First-principles data

compound, space group, theory, result
SnHgTl2Br4, C2/m, r2SCAN+rVV10, field gradient's asymmetry (Tl) 0.19; field gradient Vzz (Hg) -3.28 ×10²¹ V/m²; field gradient's asymmetry (Hg) 0.63; quadrupole coupling size (Hg) 30.7 MHz; highest NQR line (Hg) 16.3 MHz
Rh2CoScC, P4/mmm, r²SCAN, mean spins by Hirshfeld partitioning (Co) 0.92 μB
Ga4Ag4Mg, C2/m, r²SCAN, elastic constant (C44) 8.8 GPa; elastic constant (C15) 0.1 GPa
Ag5SbS4 (010) (Cmc21) on Bi2Te3 (0001) (R-3m), -, r2SCAN+rVV10 with HSE06 band edges, valence offset (film less substrate) -0.73 eV; conduction offset (film less substrate) 0.67 eV